{"formula": "Ga2Sr3O6", "sg": "I4/mmm, tetragonal", "xc": "PBEsol", "n_∞ (orientational average)": 2.052, "birefringence (n_e − n_o)": -0.100}